Calculations on the point defect H(i) in Tm2O2Te [I4/mmm, tetragonal] with the study of a defect (r2SCAN, against HSE06's band edges) yield a ΔH_f of the defect at E_F = E_VBM + E_g/2 in its most favorable growth limit of 1.23 eV and an E_f(H_i⁺, E_F = E_VBM) of 1.30 eV.